DFT results

[r2SCAN, harmonic] Ca4 O5 Zn1 (R-3m): lowest zone-centre optical mode frequency calculated with r2SCAN (negative if imaginary) = 64 1/cm, highest Γ-point phonon frequency without LO-TO splitting (r2SCAN) = 565 1/cm, lowest r2SCAN vibrational frequency among modes that double the unit cell (negative for an imaginary mode) = 46 1/cm, wavenumber of the largest imaginary mode at the r²SCAN level (written as negative, 0 if absent) = 0 1/cm, maximum phonon energy ħω_max (r²SCAN) = 581 1/cm, average phonon frequency ⟨ω⟩ calculated with r2SCAN = 290 1/cm
[HSE06] B1 Ba1 Na1 O3 (C2/m): calculated smallest direct gap = 5.62 eV
[r²SCAN] Mn3 Si1 Ta2 (P63/mmc): magnetization M = 0.0 μB/atom
[r²SCAN] B1 Mn1 Si1 (P21/m) (remark: the magnetic order is undecided): magnetization M = 0.0 μB/atom
[r²SCAN] Hg1 Mg1 P4 Sn2 (I-4) (remark: the crystal is unstable): energy released on O2 uptake = 9.90 eV per molecule
[r²SCAN] Ca2SiO4 (P-3m1): mass density = 2.93 g/cm³, E_compound − E_competing phases = 103 meV per atom, E_coh = 6.11 eV/atom [observed: density = 2.957 g/cm³ (α, 1773 K, X-ray powder diffraction)]
[r²SCAN] Sm3Mg2Al (P-3m1), (10-10) surface: γ_surf = 1.1 J/m^2
[r²SCAN] H1 Nb5 Si3 (I4/mcm), without spin polarization: volume = 14 Å3/atom
[r²SCAN] F2 I1 K1 O2 (Pca21): shear modulus G = 8 GPa, modulus of elasticity = 22 GPa
[G0W0 with spin-orbit coupling] Be1 Te2 Zn1 (I-42d): calculated electronic band gap = 2.9 eV
[the RPA on the spins' coupling (on r2SCAN+U's orbitals)] BiFeO3 (P4mm): RPA energy gain of ferromagnetic over antiparallel alignment = -133 meV per magnetic atom, RPA superexchange coupling across one anion = -33.2 meV
[r²SCAN] Mo1 N2 Zn1(0001) surface (P63mc): γ_surf = 2.2 J/m^2
[r²SCAN] Mn6FeZnN2 (P4/mmm), (001) surface: γ_surf = 1.4 J/m^2
[r2SCAN+rVV10] Br6 K1 Na2 Y1 (R3): volume = 32 Å3/atom
[r²SCAN] B6 Ta2 V3(131) surface (Cmmm): vacuum work function = 4.5 eV
[r²SCAN] Cu1 Ge1 Nb1 (P4/nmm): mass density = 8.61 g/cm³, E_compound − E_competing phases = -6 meV per atom, E_coh = 5.08 eV/atom, N(E_F) = 0.18 per eV per atom